First-principles data

Calculations on a sheet of GaS with r2SCAN meta-GGA yield a conduction band minimum below the vacuum level of 3.7 eV. Calculations on a (110)-oriented antifluorite Na₂Se surface (slab thickness = 4.8 Å) with DFT (PBE) yield an E_surf of 0.3 J/m2. With DFT (PBEsol), we obtain for a (112̄0)-oriented wurtzite HgSe surface (slab thickness = 10.9 Å) an ionisation energy of 5.4 eV. In experiments on HgSe (F-43m), the ionisation energy is 5.8 eV (photoelectric threshold). Calculations on a (001)-oriented monoclinic KSbSe₂ surface [P2/c, #13] (slab thickness = 18.8 Å) with HSE06@PBE yield a theoretical min. direct gap of 1.859 eV. With DFT (PBEsol), we obtain for a (001)-oriented orthorhombic AgLuSe₂ surface [P2₁2₁2₁, #19] (slab thickness = 20.1 Å) a theoretical band gap of 1.0 eV. Calculations on a sheet of BiSbSeTe2 [R3m] (1 layer) with r2SCAN+rVV10 (remark: doubtful) yield a conduction band minimum below the vacuum level of 4.7 eV. With PET-OMAD-S (machine-learned potential), we obtain for a neutral Li interstitial in double perovskite Sr2AlTaO6 [Fm-3m] (40-atom cell, from the pure elements) a defect formation enthalpy ΔHf of 1.2 eV. With LDA (VWN), we obtain for Co2Ag2SiGe3 [Pm] an electronic density of states near the Fermi level (within about 0.4 eV) of 0.438 states/eV per atom. With DFT (PBE), we obtain for a Mg(Al) center (site 5 of 5) in monoclinic Al₅InN₆ [Cm, #8] (on 1 of 15 sublattice sites) a substitution energy of 2.8 eV. With MACE-MPA-0 (machine-learned potential), we obtain for the (111) surface of Ag3Pd [Pm-3m] (4.7 Å film) an E_surf of 0.8 J/m2. Calculations on the (010) surface of Ge2N2O [Cmc21] (8.8 Å film) with DFT-LDA yield a theoretical min. direct gap of 1.594 eV. Calculations on a (112̄0)-oriented WC-type CTa surface (slab thickness = 6.0 Å) with DFT (PBEsol) yield an E_surf of 2.9 J/m2. Experimentally, CTa (phase not stated) has a mean surface energy of 1.29 J/m² (1373 K).